First-principles data

Crystal & System & Method & Remark & Shortest bond from adsorbate N to surface Ga [Å] & Shortest hydrogen bond (N-H···O, from the adsorbate's H to the acceptor) [Å] & Largest change in N-H bond length on adsorption [Å] & Largest change in C-N bond length on adsorption [Å] & Largest change in C-C bond length on adsorption [Å] \\
\hline
aniline adsorbed on bare β-Ga2O3(010) & coverage 0.73 per nm², intact & r2SCAN+rVV10 & the surface is metastable, as it has a lower form & 2.02 & 1.64 & 0.063 & 0.055 & 0.016 \\